Calculated properties

Hf2SrBa3S8 (C2); DFT-PBEsol; ΔHf -1.87 eV atom⁻¹
BiHgCsF6 (P312); DFT-r2SCAN; ΔHf -2.32 eV atom⁻¹
LaGeN2F (Cmcm); DFT-r2SCAN; ΔHf -1.29 eV atom⁻¹
Hg2Ag2LaMg (P-3m1); DFT-HSE06; ΔHf -0.34 eV atom⁻¹